First-principles data

Crystal & Space group & System & Method & Remark & Result \\
\hline
cubic SrTiO$_{3}$ (Pm-3m) containing 6.2×10²⁰ cm⁻³ substitutional Nb on Ti sites (3.7% site fraction) & - & periodic dopants in the neutral charge state, lattice vectors of the r2SCAN-relaxed undoped host, spin-orbit effects omitted & DFT (r2SCAN) & not checked against measurements; forms that distort the whole host were lower & Fermi level above the conduction band edge (undoped host with as many electrons in jellium) 0.112 eV \\
HfZrO4 & Pc & Al on Zr's site next to La on Hf's site, polar orthorhombic phase, Hf and Zr in alternate (001) planes, charge -1, spin 1/2, about C1 symmetry, nucleus: O with 2 Hf at 2.04 to 2.14 Å and 1 Zr at 2.16 Å, 4.6 Å from the atom with the most spin & r2SCAN on HSE06 geometries & this charge is never the stable one; in a test radical the isotropic part was over 25% off the all-electron value & isotropic ¹⁷O hyperfine coupling a -6.68 MHz; axial ¹⁷O hyperfine coupling b (A∥ = a + 2b) -6.20 MHz \\
gaseous SbMe2(NHtBu) & - & name: (tert-butylamido)dimethylantimony & B2GP-PLYP-D3(BJ)//ωB97X-D3(BJ) & not checked against measurements; the ion is at best metastable & adiabatic electron affinity -0.70 eV; anion vertical detachment energy 0.74 eV \\
IrSi & Pnma & Mn on Si's site & optB86b-vdW on r2SCAN geometries & not checked against measurements & solution energy (against bulk Mn and bulk Si) 2.24 eV \\
theta-Al2O3 & C2/m & N on O's site next to interstitial H, charge 0, at a 3-fold site of O, Cs symmetry, local vibrational mode: the highest of 2, mainly a stretch of N-H & RPBE at r2SCAN's lattice & - & harmonic wavenumber 3488 cm-1 \\
an S vacancy with added H near the interface of amorphous Al2O3 on monolayer MoS2 & - & 1.5 Å into the monolayer MoS2 from interface 1 & HSE06+D3(BJ) & one site in one model; not checked against measurements & binding energy (positive if bound) relative to a free H atom (charge 0 before and after) 2.82 eV; binding energy (positive if bound) relative to a free H atom (charge -2 before and after) 2.48 eV; binding energy (positive if bound) relative to a free H atom (Fermi level at mid-gap of monolayer MoS2) 2.82 eV; binding energy (positive if bound) relative to a free H atom (Fermi level at the CBM of monolayer MoS2) 2.79 eV \\
rutile titanium(IV) oxide & P4$_{2}$/mnm & substitutional osmium impurity at the titanium site, net magnetization 1 μB (q = -1), 0 μB (q = -2) & DD-r2SCAN & the spin is unsure; depends on the cell's size & mass-weighted displacement ΔQ between the charge states (-1/-2) 2.69 amu^½ Å; largest displacement of an atom between the charge states (-1/-2) 0.12 Å \\
Ar at the Σ17 (530)/[001] STGB of body-centered cubic Mo & - & A = 0.87 nm² per solute & DFT (r2SCAN) & this method missed its lab check & segregation energy from a substitutional site in bulk Mo (negative if bound) (most stable site) -2.09 eV \\
bare Ni(111) & - & ordered monolayer of the carboxylic acid C13H23F3O2 (R-COOH → RCOO* + ½ H2, R = 12,12,12-trifluorododecyl), 3.85 molecules per nm², 1 per cell & rev-vdW-DF2 & not checked against measurements & reaction energy per molecule (from the uncoated surface and the gas, negative if favourable) -1.76 eV; reaction energy per area (from the uncoated surface and the gas, negative if favourable) -6.8 eV/nm²; work function of the uncoated surface 5.37 eV \\
MoC & P-6m2 & Pt on Mo's site & DFT (r2SCAN) & - & Bader charge of Pt 0.09 e; magnetic moment of Pt 0 μB; relaxation volume 0.8 Å³; shortest Pt-C distance 2.26 Å; shortest Pt-Mo distance 2.81 Å \\
cubic gallium monoarsenide & F$\bar{4}$3m & substitutional Bi on the As site at a perfect screw dislocation, Burgers vector 1/2⟨110⟩, line along ⟨110⟩, core structure: glide set, reconstructed with a double period, one defect per 16.0 Å of line & DFT (r2SCAN) & this method missed its lab check in Si & binding energy to the dislocation (positive if they attract, charge 0) 0.52 eV \\
P at the coincidence interface of Rh(111) with TiN(001) & - & one solute atom per 1.00 nm², matched at 16:11 surface cells, rotated by 4.3°, TiN strained by 2.4% and -0.8% & DFT (r2SCAN) & this method missed its lab check; an idealized interface, with no sites tried inside the TiN; the host has moments that may be an artifact & Rice-Wang change in the work of separation per solute atom (negative if embrittling) (solute on the TiN fracture surface) 1.30 eV; change in the work of separation per area (solute on the TiN fracture surface) 0.21 J/m² \\
rutile germanium(IV) oxide & - & substitutional technetium impurity at the germanium site, energetically preferred configuration in each charge state & hybrid DFT (HSE06) & the supercell may bias an open shell's anisotropy; not checked against measurements & transition level above the valence band top at a hydrostatic volume change of -1.5% (+1/0) 1.346 eV; transition level above the valence band top at a hydrostatic volume change of +1.5% (+1/0) 1.294 eV; transition level above the valence band top at -2% biaxial strain in the (001) plane (+1/0) 1.387 eV; transition level above the valence band top at +2% biaxial strain in the (001) plane (+1/0) 1.322 eV; transition level above the valence band top at -1% strain under uniaxial stress along [100] (+1/0) 1.329 eV; transition level above the valence band top at +1% strain under uniaxial stress along [100] (+1/0) 1.319 eV \\
monoclinic tungstia & P2$_{1}$/c & interstitial platinum & hybrid DFT (HSE06) & a lower state may be missing; spin-orbit coupling matters here, and is left out; less sure for a partly filled d or f shell; the host's gap is unsure; this method missed its lab check & transition level above valence band (+4/+2) 1.87 eV; transition level below conduction band (+4/+2) 1.29 eV \\
arsenic vacancy near the interface between HfO$_{2}$ and Ga-terminated GaAs(001) & - & at 7.6 Å into GaAs off interface 1, the cation-terminated GaAs (001) upper face bordering HfO$_{2}$, with bonds to 4 Ga & TASK & one site in one model; a metastable level in HSE06; the same calculation in HSE06 missed its lab check & transition level above valence band of GaAs (+1/0) 0.56 eV; transition level above valence band of GaAs (0/-1) 0.42 eV \\
NiAl(001)/PbZr$_{0.5}$Ti$_{0.5}$O$_{3}$(001)/NiAl(001) capacitor (P4mm film, Ni-terminated electrodes) under short-circuit boundary conditions & - & 16 cation planes thick, ending in (Zr,Ti)O2 below and PbO above, ordered alloy, CsCl-type NiAl strained to fit the film, abrupt single-domain model, polarized toward the top interface & PBEsol on r2SCAN+rVV10 geometries & the same calculation in HSE06 missed its lab check & electron barrier (interface that the polarization points away from) 1.16 eV; electron barrier (interface that the polarization points toward) 0.55 eV; hole barrier (interface that the polarization points away from) 1.24 eV; hole barrier (interface that the polarization points toward) 1.85 eV \\
reaction Rh(EtCp)(cod)* + O* → Rh(cod)* + cyclo[C(CH2CH3)CH(O)CHCHCH]* on Rh(100) & - & cod: 1,5-cyclooctadiene & optB88-vdW//rev-vdW-DF2 & this method puts whole depositions too far uphill; an adsorbed state has a lower form, perhaps behind a barrier & reaction energy (each species adsorbed separately) -1.85 eV \\
Si-O bond breaking by F⁻(aq) in SiO$_{2}$ modeled as a Si(OSiH$_{3}$)F$_{2}$-OSiH$_{3}$ cluster & - & no extra explicit H2O, [etchant] = 1 M, associative mechanism & LC-ωPBE-D3(BJ)/SMD//B3LYP-D4 & this method missed its lab check; the change with temperature is unreliable; rough, as its top isn't a saddle; with so few waters the barrier may be far off & log10 of the Eyring rate per bond in s⁻¹ (80 °C, 1 mol/L of etchant) -5.3 \\
hydroxylated monoclinic HfO$_{2}$($\bar{1}$11) slab carrying 2.3 bridging and 2.3 terminal OH groups per square nanometer & - & band of the skeletal bend at Hf bonded to six O (mixed with the In-O stretch of O bonded to two Hf and In; symmetric Hf-O stretch of O bonded to two Hf and In; one mode per cell) at the reacting site after the step O-H* + InMe3 → O-InMe2* + CH4, cell area 1.3 nm² & r2SCAN+rVV10 & noisy force constants; the product may have lower forms & share of the named motion in the band 21 % \\
the aqueous cleavage of the Si-N bond of SiF3-NHSiF3 (a cluster model of silicon nitride) by HF with H3O⁺ & - & 3 further explicit waters, etchant at 1 mol/L, its parts already together, associative path & r2SCAN-D4/SMD//B3LYP-D4 & this method missed its lab check; in ωB97M-V/SMD it lies below a neighboring minimum, so is no barrier from that side & Gibbs energy of the first transition state relative to the separated reactants (Si-F forms and H transfer, 25 °C) 22.7 kJ/mol \\
a Ga vacancy near the interface of SiO2 on the polar faces of GaN & - & 3.3 Å into the GaN from interface 1, the Ga face, (0001), of GaN against SiO2, at a site bonded to 4 N, Fermi level at the VBM of GaN, against α-Ga & hybrid DFT (HSE06) & one site in one model; the defect moves or rebonds away from this site; a hybrid's energy for a metal is a doubtful reference; not checked against measurements & formation energy (charge +3) 4.99 eV; formation energy (charge +2) 5.78 eV \\
initially bare cubic TaN(100), then modified (added F: 5.2 per nm²) & - & recoil ejection of F from the surface, kick along the outward normal to the F atom, which has 1 F-Ta bond to the surface and is outermost, 0.77 nm² cell at 0 K & DFT (r2SCAN) & - & length of its F-Ta bond to the surface (before the kick) 1.91 Å; Bader charge of the kicked F (before the kick) -0.67 e; mean Bader charge of the Ta bonded to it (before the kick) 2.30 e \\
gaseous SnMe3Cl & - & name: chlorotrimethyltin & binary-encounter-Bethe (BEB) theory on G0W0 levels//ωB97X-D3(BJ) & not checked against measurements & electron energy at the peak of the ionization cross section 66 eV \\
bare Cu(111) surface & - & P atom (bonded to 3 F, and to Cu of the surface) of intact adsorbed PF3, surface concentration Γ = 1.14 nm⁻² & r2SCAN on r2SCAN+rVV10 geometries & - & Bader charge of P (ground state) 2.40 e; Bader charge of P (with the core hole, counting its charge) 2.08 e; adsorbate's gain of Bader electrons with the core hole (which overstates the charge transfer) 0.92 \\